Calculated properties

We ran r2SCAN on a Zn atom (bonded to 4 O; 3.78 Å from the defect) at an O vacancy (charge +2; the missing O was bonded to 1 Ga and 3 Zn; nearest metals Zn at 1.8 Å, Zn at 2.1 Å, Zn at 2.3 Å, Ga at 2.5 Å and Zn at 3.2 Å) in amorphous Ga-Zn mixed oxide with a molar Ga-to-Zn ratio of 1:5 (remark: not checked against measurements; a learned potential made the glass; without the cell's charged background, about 0.2 eV higher per unit of positive charge; with the core hole its sign may differ) and found that its initial-state Zn 1s core-level shift (CLS) from the mean Zn binding energy in the defect-free film is 0.29 eV and its initial-state Zn 1s core-level shift (CLS) from the same atom's binding energy in the pristine structure is 0.30 eV.
We ran r2SCAN on a Zn atom (bonded to 5 O; 3.53 Å from the defect) at an O vacancy (charge 0; the missing O was bonded to 3 In and 2 Zn; nearest metals Zn at 1.6 Å, In at 1.9 Å, In at 2.4 Å, Zn at 2.4 Å and In at 2.7 Å) in amorphous In-Zn mixed oxide with a molar In-to-Zn ratio of 1:2 (remark: not checked against measurements; a learned potential made the glass; includes a lasting rearrangement of the glass; with the core hole its sign may differ) and found that its initial-state Zn 1s core-level shift (CLS) from the mean Zn binding energy in the defect-free film is -0.42 eV and its initial-state Zn 1s core-level shift (CLS) from the same atom's binding energy in the pristine structure is 0.08 eV.